First-principles data

compound	system	theory	remark	base-10 logarithm of the forward reaction rate constant in s⁻¹ at 200 °C	base-10 logarithm of the forward reaction rate constant in s⁻¹ at 300 °C	base-10 logarithm of the forward reaction rate constant in s⁻¹ at 400 °C
elementary step CO2* → CO* + O* on CO-precovered Ir(211) (7.3 CO/nm²)	surface cell area 1.09 nm²	harmonic transition-state theory on RPBE//rev-vdW-DF2	the layer rearranges into a lower form than its reference; the layer has a lower arrangement that the search missed; the barrier may be too high, as the path starts above the reactants' lowest state; counts from the reactant's rearranged layer; the reactant is unbound in this method, so this means little	5.2	6.7	7.8